## monoclinic Na2HgSiSSe3 (Cm, monoclinic)
mBJ results
electron effective mass: 0.28 m_0

## orthorhombic CsRb2AgF4 (Imm2, orthorhombic)
DFT-LDA results
electron effective mass: 0.61 m_0